Simulation summary

La2ScAl3O9 (Cmmm), keeping the La2YAl3O9 lattice by r²SCAN => hole conductivity effective mass (directional harmonic mean) 0.862 m_0
ordered Sn0.5Si0.5O2 (I-4) by LDA (remark: doubtful: it includes the strain energy of another functional's geometry) => ΔH_f -2.26 eV atom⁻¹
HfSi5N8 (Pm) by MACE-MPA-0 (machine-learned potential) => Voigt–Reuss–Hill shear modulus 75.00 GPa, E_Hill 200.6 GPa, Poisson's ratio from the Hill-averaged bulk and shear moduli 0.337, polycrystalline longitudinal sound velocity 8.291 km s⁻¹, aggregate shear-wave velocity V_S 4.110 km s⁻¹, Debye temperature Θ_D from the average sound velocity 608.2 K
InGa2Sb3 (I-4m2), +1.2% biaxial strain in the (100) plane by PBEsol => average volume per atom 31.1 Å³/atom
TiPtSe4 (P-3m1) by optB88-vdW => D(E) averaged from about 0.2 eV below to about 0.2 eV above E_F 0.278 states/eV per atom
La2CoCuSb4 (P-4m2) by PBEsol => D(E) averaged from about 0.2 eV below to about 0.2 eV above E_F 0.692 states/eV per atom, spin polarisation in the vicinity of the Fermi level -30.69 %
PtCoO2 (R-3m), uniaxial strain ε = +3% along [0001] by PET-OMat-S (machine-learned potential) => E(ε) − E(0) 14.40 meV per atom, σ (uniaxial, tension positive) 14.38 GPa
GaAl2Sb3 (P3m1) by LDA (remark: without LO-TO splitting) => highest optical phonon frequency at Γ 331 cm-1
CSi3 (P3m1), under biaxial strain of -0.5% in the (0001) plane by r²SCAN => calculated band gap 0.00 eV
ordered AlP0.5As0.5 (R3m) by SevenNet-l3i5 (machine-learned potential) => average volume per atom 22.0 Å³/atom
Pd4AuAgSn4 (Pm) by optB88-vdW => D(E) averaged from about 0.2 eV below to about 0.2 eV above E_F 0.341 states/eV per atom
ε-tungsten hemicarbide, under biaxial strain of +1.5% in the (0001) plane by r²SCAN => D(E) averaged from about 0.2 eV below to about 0.2 eV above E_F 0.565 states/eV per atom, E(ε) − E(0) 8.535 meV per atom, mean in-plane stress (negative in compression) 6.907 GPa
AuMn (Pm-3m), keeping the AuZn lattice by PBE => D(E) averaged from about 0.2 eV below to about 0.2 eV above E_F 0.536 states/eV per atom, average Fermi velocity 6.930 10⁵ m/s, spin polarisation in the vicinity of the Fermi level -41.01 %, largest on-site spin moment 4.203 μ_B; vs measured: unstrained AuMn (phase not stated): ordered moment = 4.6 μB (for Mn, neutron diffraction)
LuIn3 (Pm-3m) by LDA => ΔH_f -0.42 eV atom⁻¹
NiO2 (Cmcm), on the lattice of CuO2 by PBE => calculated band gap 0.00 eV
W2Ta (I4/mmm) by rSCAN => average volume per atom 16.4 Å³/atom